DFT results

Compound  Symmetry  Theory  Formation energy from the elements [eV/atom]  measured
KTb2CuS4  Cmcm  r2SCAN+rVV10  -1.95  -
Zn4In2O7  P63/mmc  r2SCAN  -1.64  -
NpPt2In7  I4/mmm  r2SCAN  -0.55  -
triclinic La2W2O9  -  r2SCAN+rVV10  -3.08  formation enthalpy -2.955 eV/atom
Mg3Hg12RuS16  Fmm2  r2SCAN+rVV10  -0.41  -
Sr6YAl(BO3)6  R-3  r2SCAN  -3.15  -
Fe2P-type Pd2Ge  -  PBEsol  -0.58  -
Sr24Ca7PtO32  Amm2  PBE0  -2.72  -